Ni3Fe2Sb(PO4)6 (R3) by r2SCAN+U => magnetic moment 0.14 μB per atom
BiSnMoO6 (P42nm) by r2SCAN+U => magnetic moment 0.11 μB per atom
AuMnZn₃ (Cmcm) by r²SCAN => magnetic moment 0.00 μB per atom
Ba₄PdRh (P2₁/c) by r²SCAN => magnetic moment 0.10 μB per atom
AuI₆Na₂Te (P1) by r2SCAN+rVV10 => magnetic moment 0.00 μB per atom
Bi₃MoO₇ (C2) by r2SCAN+U => magnetic moment 0.00 μB per atom
Ge₂La₃Pt (Pnma) by r²SCAN => magnetic moment 0.15 μB per atom
CaZnNiF6 (P42nm) by r2SCAN+U => magnetic moment 0.00 μB per atom
Sc4PdGa (Cm) by r²SCAN => magnetic moment 0.27 μB per atom
CuLa₂MnS₅ (Cmc2₁) by r²SCAN => magnetic moment 0.44 μB per atom
AuCo₂FeN (P4/mmm) by r²SCAN => magnetic moment 1.22 μB per atom
CrSbTe (P2₁3) by r²SCAN => magnetic moment 1.00 μB per atom
Br₆LiNaPu (P3̄1c) by r2SCAN+rVV10 => magnetic moment 0.44 μB per atom
Co2NiGa4 (I4/mmm) by r²SCAN => magnetic moment 0.00 μB per atom
Ba₄PtSr (Cmcm) by r²SCAN => magnetic moment 0.04 μB per atom
O₈P₂TiYb (C2/m) by r2SCAN+U => magnetic moment 0.00 μB per atom